Calculated properties

Ag2InBSe4(110) slab (I-4), Se termination above AgIn, from the bulk band edges by HSE06 => VBM depth below vacuum 5.88 eV